Calculated properties

formula	space group	functional	interband ε2 (3 eV)	interband ε2 (5 eV)
NdMgSn	I4/mmm	r²SCAN	15	7.2